DFT results

HSE06 gives W in an interstitial position in gallium nitride (GaN) (charge +1, spin 1/2, about Cs symmetry, nucleus: Ga with 4 N at 1.89 to 1.98 Å and 1 W at 2.71 Å, 2.71 Å from the atom with the most spin) (remark: the isotropic part lacks core polarization) an isotropic hf interaction constant a of ⁶⁹Ga of -18.0 MHz and a ⁶⁹Ga anisotropic hyperfine parameter b (A∥ = a + 2b) of 2.36 MHz.
r²SCAN on HSE06 geometries gives substitutional Se on the O site in β-gallium oxide (space group C2/m) (charge +1, spin 1/2, on the O site with 3 Ga at a mean 1.91 Å, about C1 symmetry, nucleus: Ga with 4 O at 1.82 to 1.88 Å, 2.99 Å from the atom with the most spin) (remark: this charge is never the stable one; the isotropic part lacks core polarization; in a test radical the isotropic part was over 25% off the all-electron value) an isotropic hf interaction constant a of ⁶⁹Ga of -36.4 MHz and a ⁶⁹Ga anisotropic hyperfine parameter b (A∥ = a + 2b) of -0.91 MHz.
HSE06 predicts that a pair made of a vacancy on the As sublattice and a Ga-on-As antisite defect in gallium arsenide (GaAs) (charge 0, spin 1/2, about C1 symmetry, nucleus: Ga with 3 As at 2.43 to 2.51 Å and 1 Ga at 2.48 Å, 2.48 Å from the atom with the most spin) (remark: the isotropic part lacks core polarization) has an isotropic hf interaction constant a of ⁶⁹Ga of 488 MHz and a ⁶⁹Ga anisotropic hyperfine parameter b (A∥ = a + 2b) of 38.7 MHz.